Q: What does DFT-r2SCAN give for intermetallic La4Ru (I41/amd)?
A: The 5d orbital population per La atom (occupied states) is 2.2, the DOS-weighted average of E − E_F over occupied La 5d states is -1.26 eV, the 4f orbital population per La atom (occupied states) is 0.1, the DOS-weighted average of E − E_F over occupied La 4f states is -1.60 eV, the 4d orbital population per Ru atom (occupied states) is 7.3 and the DOS-weighted average of E − E_F over occupied Ru 4d states is -2.40 eV.

Q: What does r²SCAN+rVV10 give for radium strontium selenide (RaSr5Se6) (C2/m)?
A: The 4p orbital population per Se atom (occupied states) is 5.5 and the selenium 4p band centre (filled states only, valence band top at zero) is -1.09 eV.

Q: What does r²SCAN+rVV10 give for intermetallic Tb6FeBi2 (P-62m)?
A: The 6p orbital population per Bi atom (occupied states) is 3.7 and the DOS-weighted average of E − E_F over occupied Bi 6p states is -2.97 eV.

Task: estimate the DFT-r2SCAN result for intermetallic CaCu3Al2 (Cmmm).
Answer: 3d orbital population per Cu atom (occupied states) 9.8, DOS-weighted average of E − E_F over occupied Cu 3d states -3.33 eV, 3p orbital population per Al atom (occupied states) 2.9 and DOS-weighted average of E − E_F over occupied Al 3p states -3.06 eV

Task: estimate the DFT-r2SCAN result for intermetallic BaSr2Mg2 (Cmcm).
Answer: 5p orbital population per Ba atom (occupied states) 6.0 and DOS-weighted average of E − E_F over occupied Ba 5p states -14.30 eV

Task: estimate the DFT-r2SCAN result for cerium uranium sulfide (Ce2US6) (Immm).
Answer: 5d orbital population per Ce atom (occupied states) 2.0, 4f orbital population per Ce atom (occupied states) 1.1, cerium 4f band centre (filled states only, valence band top at zero) -1.37 eV, 6d orbital population per U atom (occupied states) 2.3, 5f orbital population per U atom (occupied states) 2.9 and uranium 5f band centre (filled states only, valence band top at zero) -0.93 eV

Task: estimate the DFT-r2SCAN result for intermetallic WRh5Pt6 (Immm).
Answer: 5d orbital population per W atom (occupied states) 4.7, DOS-weighted average of E − E_F over occupied W 5d states -3.89 eV, 4d orbital population per Rh atom (occupied states) 8.2, DOS-weighted average of E − E_F over occupied Rh 4d states -2.73 eV, 5d orbital population per Pt atom (occupied states) 8.8 and DOS-weighted average of E − E_F over occupied Pt 5d states -4.02 eV

Q: What does DFT-r2SCAN give for SrGeTeO6 (P312)?
A: The 5p orbital population per Te atom (occupied states) is 1.3, the tellurium 5p band centre (filled states only, valence band top at zero) is -4.66 eV, the 2p orbital population per O atom (occupied states) is 5.0 and the oxygen 2p band centre (filled states only, valence band top at zero) is -1.84 eV.

Q: What does DFT-r2SCAN give for Ag2PO3F (C2/c)?
A: The 2p orbital population per F atom (occupied states) is 5.5 and the fluorine 2p band centre (filled states only, valence band top at zero) is -6.54 eV.

Q: What does DFT-r2SCAN give for iron boride (FeB) (I41/amd)?
A: The 3d orbital population per Fe atom (occupied states) is 6.7, the DOS-weighted average of E − E_F over occupied Fe 3d states is -3.27 eV, the 2p orbital population per B atom (occupied states) is 2.7 and the DOS-weighted average of E − E_F over occupied B 2p states is -5.74 eV.

Task: estimate the DFT-r2SCAN result for CsHgHF6 (Cm).
Answer: 5p orbital population per Cs atom (occupied states) 6.0, cesium 5p band centre (filled states only, valence band top at zero) -4.62 eV, 5d orbital population per Hg atom (occupied states) 9.1, mercury 5d band centre (filled states only, valence band top at zero) -6.56 eV, 1s orbital population per H atom (occupied states) 0.3 and hydrogen 1s band centre (filled states only, valence band top at zero) -5.23 eV

Task: estimate the r²SCAN+rVV10 result for C32H28CaO14PbS4 (C2/m).
Answer: 2p orbital population per C atom (occupied states) 2.8, carbon 2p band centre (filled states only, valence band top at zero) -5.06 eV, 2p orbital population per O atom (occupied states) 4.8, oxygen 2p band centre (filled states only, valence band top at zero) -3.39 eV, 3p orbital population per S atom (occupied states) 2.1 and sulfur 3p band centre (filled states only, valence band top at zero) -5.94 eV

Task: estimate the DFT-r2SCAN result for Zr5ZnSb3 (P63/mcm).
Answer: 4d orbital population per Zr atom (occupied states) 3.4, DOS-weighted average of E − E_F over occupied Zr 4d states -2.07 eV, 3d orbital population per Zn atom (occupied states) 9.9, DOS-weighted average of E − E_F over occupied Zn 3d states -7.49 eV, 5s orbital population per Sb atom (occupied states) 1.5 and DOS-weighted average of E − E_F over occupied Sb 5s states -10.39 eV

Task: estimate the DFT-r2SCAN result for Y2MnIr3 (R-3m).
Answer: 4d orbital population per Y atom (occupied states) 2.2, DOS-weighted average of E − E_F over occupied Y 4d states -2.75 eV, 3d orbital population per Mn atom (occupied states) 5.6, DOS-weighted average of E − E_F over occupied Mn 3d states -2.91 eV, 5d orbital population per Ir atom (occupied states) 8.0 and DOS-weighted average of E − E_F over occupied Ir 5d states -2.93 eV

Task: estimate the DFT-r2SCAN result for strontium platinum germanide (Sr2PtGe2) (C2/m).
Answer: 5d orbital population per Pt atom (occupied states) 9.1, DOS-weighted average of E − E_F over occupied Pt 5d states -3.43 eV, 4s orbital population per Ge atom (occupied states) 1.6, DOS-weighted average of E − E_F over occupied Ge 4s states -8.29 eV, 4p orbital population per Ge atom (occupied states) 3.4 and DOS-weighted average of E − E_F over occupied Ge 4p states -2.25 eV

Task: estimate the DFT-r2SCAN result for hafnium iridium silicide (Hf3Ir2Si3) (Cmcm).
Answer: 5d orbital population per Hf atom (occupied states) 3.1, DOS-weighted average of E − E_F over occupied Hf 5d states -2.67 eV, 5d orbital population per Ir atom (occupied states) 8.0, DOS-weighted average of E − E_F over occupied Ir 5d states -3.76 eV, 3p orbital population per Si atom (occupied states) 2.9 and DOS-weighted average of E − E_F over occupied Si 3p states -4.27 eV

Task: estimate the r²SCAN+rVV10 result for HgCd2Te2Se (Cmc21).
Answer: 5d orbital population per Hg atom (occupied states) 10, mercury 5d band centre (filled states only, valence band top at zero) -6.61 eV, 4d orbital population per Cd atom (occupied states) 10, cadmium 4d band centre (filled states only, valence band top at zero) -8.33 eV, 5s orbital population per Te atom (occupied states) 1.9 and tellurium 5s band centre (filled states only, valence band top at zero) -10.90 eV

Task: estimate the r²SCAN+rVV10 result for thallium lead dysprosium bromide (TlPbDyBr6) (P-31c).
Answer: 6s orbital population per Tl atom (occupied states) 2.0, thallium 6s band centre (filled states only, valence band top at zero) -3.42 eV, 6p orbital population per Tl atom (occupied states) 0.8, 6s orbital population per Pb atom (occupied states) 2.0, lead 6s band centre (filled states only, valence band top at zero) -6.47 eV and 6p orbital population per Pb atom (occupied states) 1.3

Task: estimate the DFT-r2SCAN result for intermetallic HfV4In (F-43m).
Answer: 5d orbital population per Hf atom (occupied states) 3.1, DOS-weighted average of E − E_F over occupied Hf 5d states -1.71 eV, 3d orbital population per V atom (occupied states) 4.0, DOS-weighted average of E − E_F over occupied V 3d states -1.45 eV, 5s orbital population per In atom (occupied states) 1.1 and DOS-weighted average of E − E_F over occupied In 5s states -6.58 eV

Task: estimate the r²SCAN+rVV10 result for C8H12Li2N2O13 (P21/m).
Answer: 1s orbital population per H atom (occupied states) 0.4 and hydrogen 1s band centre (filled states only, valence band top at zero) -6.49 eV

Q: What does r²SCAN+rVV10 give for UBr2F (R3m)?
A: The 6d orbital population per U atom (occupied states) is 1.2, the uranium 6d band centre (filled states only, valence band top at zero) is -5.47 eV, the 5f orbital population per U atom (occupied states) is 3.2, the uranium 5f band centre (filled states only, valence band top at zero) is -0.19 eV, the 4p orbital population per Br atom (occupied states) is 5.3 and the bromine 4p band centre (filled states only, valence band top at zero) is -4.13 eV.

Q: What does DFT-r2SCAN give for strontium silver tin silicide (SrAg2SnSi) (I4mm)?
A: The 3p orbital population per Si atom (occupied states) is 3.5 and the DOS-weighted average of E − E_F over occupied Si 3p states is -2.68 eV.

Task: estimate the DFT-r2SCAN result for lanthanum yttrium ruthenium silicide (LaYRu2Si4) (Pm).
Answer: 4d orbital population per Ru atom (occupied states) 7.5, DOS-weighted average of E − E_F over occupied Ru 4d states -2.79 eV, 3p orbital population per Si atom (occupied states) 2.7 and DOS-weighted average of E − E_F over occupied Si 3p states -3.60 eV

Task: estimate the DFT-r2SCAN result for hafnium titanium iridium arsenide (HfTiIr2As2) (Pm).
Answer: 4s orbital population per As atom (occupied states) 1.6, arsenic 4s band centre (filled states only, valence band top at zero) -11.84 eV, 4p orbital population per As atom (occupied states) 3.7 and arsenic 4p band centre (filled states only, valence band top at zero) -4.08 eV

Task: estimate the DFT-r2SCAN result for ZrTiAsP (P63mc).
Answer: 4p orbital population per As atom (occupied states) 3.8, DOS-weighted average of E − E_F over occupied As 4p states -3.27 eV, 3p orbital population per P atom (occupied states) 3.8 and DOS-weighted average of E − E_F over occupied P 3p states -4.12 eV

Q: What does DFT-r2SCAN give for CsNiH3 (P63/mmc)?
A: The 5p orbital population per Cs atom (occupied states) is 6.0, the cesium 5p band centre (filled states only, valence band top at zero) is -9.48 eV, the 3d orbital population per Ni atom (occupied states) is 8.8, the nickel 3d band centre (filled states only, valence band top at zero) is -1.98 eV, the 1s orbital population per H atom (occupied states) is 1.4 and the hydrogen 1s band centre (filled states only, valence band top at zero) is -4.47 eV.

Q: What does DFT-r2SCAN give for BaZr4(PO4)6 (R-3)?
A: The 5p orbital population per Ba atom (occupied states) is 6.0, the barium 5p band centre (filled states only, valence band top at zero) is -10.44 eV, the 4d orbital population per Zr atom (occupied states) is 1.7, the zirconium 4d band centre (filled states only, valence band top at zero) is -3.74 eV, the 3p orbital population per P atom (occupied states) is 1.0 and the phosphorus 3p band centre (filled states only, valence band top at zero) is -4.86 eV.

Task: estimate the DFT-r2SCAN result for intermetallic AcAl2 (P6/mmm).
Answer: 6d orbital population per Ac atom (occupied states) 2.1, DOS-weighted average of E − E_F over occupied Ac 6d states -1.75 eV, 5f orbital population per Ac atom (occupied states) 0.3, DOS-weighted average of E − E_F over occupied Ac 5f states -2.40 eV, 3p orbital population per Al atom (occupied states) 2.3 and DOS-weighted average of E − E_F over occupied Al 3p states -2.05 eV

Task: estimate the DFT-r2SCAN result for Co2HfGe (Fm-3m).
Answer: 4p orbital population per Ge atom (occupied states) 3.2 and DOS-weighted average of E − E_F over occupied Ge 4p states -4.33 eV

Task: estimate the DFT-r2SCAN result for ScZrZnAl (P4mm).
Answer: 3p orbital population per Al atom (occupied states) 2.5 and DOS-weighted average of E − E_F over occupied Al 3p states -2.71 eV

Task: estimate the r²SCAN+rVV10 result for NaGeCl3 (P21/c).
Answer: 4s orbital population per Ge atom (occupied states) 1.9, germanium 4s band centre (filled states only, valence band top at zero) -5.48 eV, 4p orbital population per Ge atom (occupied states) 1.6, 3p orbital population per Cl atom (occupied states) 5.5 and chlorine 3p band centre (filled states only, valence band top at zero) -2.48 eV

Q: What does r²SCAN+rVV10 give for C8H5FeNO2S (P-1)?
A: The 2p orbital population per N atom (occupied states) is 3.6, the nitrogen 2p band centre (filled states only, valence band top at zero) is -2.93 eV, the 1s orbital population per H atom (occupied states) is 0.7, the hydrogen 1s band centre (filled states only, valence band top at zero) is -6.59 eV, the 3d orbital population per Fe atom (occupied states) is 6.7 and the iron 3d band centre (filled states only, valence band top at zero) is -1.79 eV.